Computed values

C12H8N4S4Zn (C2/c), (110) face, H termination above S (out of CS), S, C (out of CS), S and C, from the bulk band edges by r2SCAN+rVV10 → valence band maximum below the vacuum level 5.77 eV
molybdenum trifluoride (MoF3) (R-3c), (01-12) face, a half layer of F termination above F and Mo, from the bulk band edges by r2SCAN+U → valence band maximum below the vacuum level 7.18 eV